Calculated properties

With rev-vdW-DF2, we obtain for a neutral Nb-on-W antisite (Nb_W) (next to 4 Nb and 4 W) in W4Nb (I4/mmm) (25-atom simulation cell) a density of states N(E) averaged over approximately E_F ± 0.4 eV of 0.439 states/eV per atom.